compound, symmetry, theory, remark, Eg^dir − Eg (DD-r2SCANH) [eV]
TmCuTe2, "P3m1, #156", DD-r2SCANH, 4f levels left out, 0.91
Cu2CdSiTeS3, "Cm, #8", DD-r2SCANH with spin-orbit coupling, -, 0.03
CaScAlSiO6, "P2_1/c, #14", DD-r2SCANH, -, 0.00
MgZr2O5, Cmcm, DD-r2SCANH with spin-orbit coupling, -, 0.13
AlGeTe3, P-31m, DD-r2SCANH with spin-orbit coupling, -, 0.09
Ca3SnTe4, R-3m, DD-r2SCANH with spin-orbit coupling, -, 0.00
In3AlP4, I-42m, DD-r2SCANH with spin-orbit coupling, -, 0.00
YBO2Se, Cmc21, DD-r2SCANH with spin-orbit coupling, -, 0.63
AlNbO4, "P2/c, #13", DD-r2SCANH with spin-orbit coupling, -, 0.13
ScNb2O6, "P2_1/c, #14", DD-r2SCANH with spin-orbit coupling, -, 0.05
Ag2MgGeO4, "I-4, #82", DD-r2SCANH with spin-orbit coupling, -, 0.20
MgZn4O5, "Cmc2_1, #36", DD-r2SCANH with spin-orbit coupling, -, 0.00
Mg3ZnO4, "Pm-3m, #221", DD-r2SCANH with spin-orbit coupling, -, 1.07
Mg2ZnAs2, "P3m1, #156", DD-r2SCANH with spin-orbit coupling, -, 0.25
Cu2ZnSiTeS3, P1, DD-r2SCANH with spin-orbit coupling, -, 0.00
Sr2Si5N8, Pmn21, DD-r2SCANH with spin-orbit coupling, -, 0.05